Calculated properties

amorphous-phase InGaZnO4, Zn atom (neighbours O at 2.04, 2.06, 2.14 and 2.25 Å; H at 1.80 Å; nearest metal Zn at 2.74 Å; 1.8 Å from the defect) at an O vacancy holding one H (charge +1; as H on metal; the missing O was bonded to 1 In and 3 Zn; nearest metals Zn at 1.9 Å, Zn at 2.0 Å, In at 2.0 Å, Zn at 2.8 Å and Zn at 3.3 Å); HSE06 on r2SCAN geometries (remark: such values missed their lab check; a learned potential made the glass; includes a lasting rearrangement of the glass; the sign means little, as η is near 1); quadrupole coupling C_Q of ⁶⁷Zn: 18.1 MHz; field-gradient asymmetry η: 0.90
amorphous ternary oxide containing indium and zinc in a mole ratio of 1 to 3, Zn atom (bonded to 4 O; 3.84 Å from the defect) at an O vacancy (charge 0; the missing O was bonded to 2 In and 2 Zn; nearest metals Zn at 1.5 Å, In at 1.9 Å, In at 2.4 Å, Zn at 2.6 Å and Zn at 3.0 Å); HSE06 on r2SCAN geometries (remark: such values missed their lab check; a learned potential made the glass; it may ionize in a larger cell; includes a lasting rearrangement of the glass); quadrupole coupling C_Q of ⁶⁷Zn: 20.0 MHz
amorphous 1:1:4 indium-gallium-zinc oxide, Zn atom (bonded to 4 O; 3.26 Å from the defect) at an O vacancy (charge +2; the missing O was bonded to 1 In, 1 Ga and 1 Zn; nearest metals Ga at 1.9 Å, In at 2.1 Å, Zn at 2.3 Å, Zn at 3.2 Å and Zn at 3.3 Å); r2SCAN (remark: such values missed their lab check; a learned potential made the glass; includes a lasting rearrangement of the glass; the sign means little, as η is near 1); quadrupole coupling C_Q of ⁶⁷Zn: 10.9 MHz; field-gradient asymmetry η: 0.97
amorphous 1:1:2 indium-gallium-zinc oxide, Zn atom (bonded to 4 O; 3.13 Å from the defect) at an O vacancy (charge +2; the missing O was bonded to 1 In, 1 Ga and 2 Zn; nearest metals Zn at 1.7 Å, In at 2.3 Å, Ga at 2.5 Å, Zn at 3.1 Å and Zn at 3.3 Å); r2SCAN (remark: such values missed their lab check; a learned potential made the glass; includes a lasting rearrangement of the glass); quadrupole coupling C_Q of ⁶⁷Zn: -10.3 MHz; field-gradient asymmetry η: 0.54
amorphous ternary oxide containing indium and zinc in a mole ratio of 1 to 5, Zn atom (with a share of the trapped electrons; neighbours O at 1.92 and 2.03 Å; H at 2.01 Å; nearest metal Zn at 2.44 Å; 2.01 Å from the defect) at an O vacancy holding one H (charge -1; as H on metal; the missing O was bonded to 4 Zn; nearest metals Zn at 1.8 Å, Zn at 1.9 Å, Zn at 2.1 Å, Zn at 2.7 Å and Zn at 3.1 Å); LAK on r2SCAN geometries (remark: such values missed their lab check; a learned potential made the glass; it may ionize in a larger cell; metals trap two of the electrons, and in HSE06 such forms are almost never as stable as charge +1); quadrupole coupling C_Q of ⁶⁷Zn: 27.1 MHz; field-gradient asymmetry η: 0.74
amorphous In-Ga-Zn oxide (In:Ga:Zn = 3:1:1), Zn atom (bonded to 5 O; 3.04 Å from the defect) at an O vacancy (charge +2; the missing O was bonded to 2 In and 2 Zn; nearest metals In at 2.2 Å, In at 2.3 Å, Zn at 2.4 Å, Zn at 2.8 Å and Zn at 3.0 Å); HSE06 on r2SCAN geometries (remark: such values missed their lab check; a learned potential made the glass); quadrupole coupling C_Q of ⁶⁷Zn: -24.4 MHz
amorphous In-Ga-Zn oxide (In:Ga:Zn = 5:1:6), Zn atom (bonded to 4 O; 3.19 Å from the defect) at interstitial H (charge -1; as a hydroxyl; nearest metals Zn at 2.5 Å, In at 2.6 Å, In at 2.6 Å, Ga at 2.7 Å and Zn at 2.9 Å); LAK on r2SCAN geometries (remark: such values missed their lab check; a learned potential made the glass; it may ionize in a larger cell; metals trap two of the electrons, and in HSE06 such forms are almost never as stable as charge +1); quadrupole coupling C_Q of ⁶⁷Zn: 18.6 MHz
amorphous In-Ga-Zn oxide (In:Ga:Zn = 1:3:6), Zn atom (bonded to 5 O; 2.45 Å from the defect) at interstitial H (charge +1; as a hydroxyl; nearest metals Zn at 2.5 Å, Zn at 2.5 Å, Zn at 2.5 Å, In at 2.6 Å and Zn at 3.1 Å); r2SCAN (remark: such values missed their lab check; a learned potential made the glass); quadrupole coupling C_Q of ⁶⁷Zn: 12.4 MHz; field-gradient asymmetry η: 0.26
amorphous In-Ga-Zn oxide (In:Ga:Zn = 2:1:2), Zn atom (bonded to 4 O; 3.81 Å from the defect) at an O vacancy holding one H (charge +1; as H on metal; the missing O was bonded to 1 In, 1 Ga and 1 Zn; nearest metals Ga at 1.8 Å, Zn at 1.9 Å, In at 2.2 Å, In at 3.5 Å and Ga at 3.5 Å); LAK on r2SCAN geometries (remark: such values missed their lab check; a learned potential made the glass; the sign means little, as η is near 1); quadrupole coupling C_Q of ⁶⁷Zn: 13.2 MHz
amorphous In-Ga-Zn oxide (In:Ga:Zn = 1:3:2), Zn atom (bonded to 5 O at 1.94 to 2.41 Å), defect-free, quenched sample 2; r2SCAN (remark: such values missed their lab check; a learned potential made the glass); quadrupole coupling C_Q of ⁶⁷Zn: 26.6 MHz; field-gradient asymmetry η: 0.44
amorphous ternary oxide containing gallium and zinc in a mole ratio of 1 to 1, Zn atom (bonded to 5 O; to 4 O without the defect; 2.50 Å from the defect) at interstitial H (charge -1; as a hydroxyl; nearest metals Ga at 2.3 Å, Zn at 2.5 Å, Zn at 2.8 Å, Zn at 2.9 Å and Zn at 3.0 Å); LAK on r2SCAN geometries (remark: such values missed their lab check; a learned potential made the glass; metals trap two of the electrons, and in HSE06 such forms are almost never as stable as charge +1; includes a lasting rearrangement of the glass); quadrupole coupling C_Q of ⁶⁷Zn: -11.1 MHz